Simulation summary

Ba3Ta2O8 (I4_1/a) by r²SCAN → net magnetization 0.0 μ_B/atom
Ag2CrO2 (P-3m1) by r²SCAN → maximum on-site magnetic moment 2.30 μ_B, Js 0.49 T, magnitude of the spin polarisation P at the Fermi energy 84 %, energy change from FM to the most stable non-FM ordering 6 meV per magnetic atom
SrAg2Sn2(104) surface (I4/mmm) by r²SCAN+rVV10 → surface formation energy 0.9 J/m^2
La2CoSb4 (P-4m2) by r²SCAN → lowest Drude plasma frequency in any crystal direction 0.88 eV, largest principal plasma frequency 4.49 eV, plasma frequency along the a axis 4.49 eV, ωp (E ∥ b) 4.49 eV, unscreened plasma frequency along c 0.88 eV, rms group velocity of electrons at the Fermi energy 6.00 10⁵ m/s